[r²SCAN+D3(BJ)] SrLa2RuO6 in R-3, rhombohedral, neutral lithium at an interstitial site (Li_i), cell size N_atoms = 30: total spin moment per cell = 5 Bohr magnetons, maximum local spin moment = 1.318 Bohr magnetons
[SevenNet-0 (machine-learned potential)] BeCd4S5 in I-4, tetragonal: formation enthalpy = -0.69 eV/atom
[HISS] TiRhPtZn in I-4m2, Mn substituting for Rh, 20% Mn: DOS within ~0.4 eV of EF = 0.268 states/eV per atom, electron spin polarization in an energy window around EF = -0.33 %, total spin moment per cell = 3.027 Bohr magnetons, maximum local spin moment = 4.292 Bohr magnetons
[mBEEF] V5Cr4 in I4/mmm, (110) surface, 18.4 Å film: computed energy gap = 0.00 eV
[MACE-MPA-0 (machine-learned potential)] YCoGe in P4/nmm, tetragonal, yttrium-site zirconium (Zr_Y), 1-in-8 replacement: substitution energy = 0.18 eV
[r²SCAN] V7Ru in Im-3m, cubic, neutral vacancy on the vanadium sublattice (v_V) (next to 8 V), cell size N_atoms = 32: average displacement of first-nearest-neighbor atoms away from the defect site = -0.095 Å, maximum host-atom displacement Δr_max = 0.095 Å
[MS2] Ba2LaHfO6 in C2/m, monoclinic: DOS within ~0.4 eV of EF = 0.918 states/eV per atom
[r²SCAN] Ti3TaIn2 in P-3m1, trigonal: a-axis length = 4.677 Å, c lattice constant = 5.783 Å, theoretical density = 8.400 g/cc, average distance from each atom to its closest neighbor = 2.817 Å, shortest interatomic distance = 2.782 Å
[rev-vdW-DF2] Ca2Ir3Si in R-3m: DOS within ~0.4 eV of EF = 0.676 states/eV per atom
[r²SCAN] La2OS2 in Ibam, orthorhombic, oxygen-site arsenic (As_O), 1-in-6 replacement: substitution energy = 7.30 eV
[HSE06] (110) Co4PtAl5 surface in P4/mmm, tetragonal, slab thickness = 5.9 Å (remark: doubtful: the run may have ended in a false, metastable or unconverged electronic or spin state): DOS within ~0.2 eV of EF = 0.242 states/eV per atom, electron spin polarization in an energy window around EF = 15.73 %, maximum local spin moment = 1.792 Bohr magnetons
[MS0] Ti2AlC MAX phase, carbon-site oxygen (O_C), 1-in-8 replacement (remark: doubtful: it includes the strain energy of another functional's geometry): substitution energy = -3.63 eV